Computed values

Within DFT (r2SCAN), Mg3RhCu2 intermetallic [P-3m1] is found to have a ΔHf of -0.2 eV/atom.
Within hybrid DFT (HSE06), In2Al2NSb3 [P3m1] is found to have a ΔHf of 0.1 eV/atom.
RbBC [P6_3/mmc] was studied in DFT-LDA (remark: doubtful: it includes the strain energy of another functional's geometry), where its ΔHf equals 0.3 eV/atom.
Within DFT (r2SCAN), ordered Ba0.5Ca0.5AgP [P-3m1] is found to have a ΔHf of -0.9 eV/atom.
Within DFT (r2SCAN), SrAgBi [P-6m2] is found to have a ΔHf of -0.7 eV/atom.
Ge2Te5 [C2/m] was studied in hybrid DFT (HSE06) (remark: doubtful: it includes the strain energy of another functional's geometry), where its ΔHf equals 0.0 eV/atom.
Within DFT (r2SCAN), Zr2Pt3Al intermetallic [R-3m] is found to have a ΔHf of -1.0 eV/atom.
Within DFT (PBEsol), Lu4PAsBiSb [P2/m] is found to have a ΔHf of -1.2 eV/atom.
Ca4Zn intermetallic [I4/mmm] was studied in hybrid DFT (HSE06), where its ΔHf equals -0.1 eV/atom.
Within DFT (PBEsol), Pb3CdTe3S [Pmmm] is found to have a ΔHf of -0.4 eV/atom.
GaInNAs [Pmn2_1] was studied in WC, where its ΔHf equals -0.2 eV/atom.
Within mBEEF, ordered Ta1.25Nb0.75Pt [I4mm] is found to have a ΔHf of -0.5 eV/atom.